DFT results

Q: What does PET-OMat-S (machine-learned potential) give for tetragonal magnesium mercury zinc sulfide (Mg₂HgZnS₄) (I4̄2m)?
A: The atomic volume is 23.2 A^3/atom.

Task: estimate the r²SCAN result for substitutional Sn on the Al site in monoclinic Nb₅Al intermetallic (C2/m) (1 of 4 replaced).
Answer: cell length a 4.514 Å, unit-cell edge length b 13.74 Å, length of lattice vector c 3.455 Å, mean dopant–neighbour distance over the 14 closest atoms 3.068 Å and ΔV_atom/V_atom 1.209 %

Q: What does HISS give for substitutional Al on the Ge site in tetragonal Ta₂V₂GeSi (P4mm) (1 of 4 replaced)?
A: The density of states within about 0.4 eV of the Fermi energy is 0.308 states/eV per atom.

Task: estimate the TM result for Pt substituting for Ir (site 2 of 2) in RuIr3 (I4/mmm) (1 in 24).
Answer: density of states within about 0.4 eV of the Fermi energy 0.914 states/eV per atom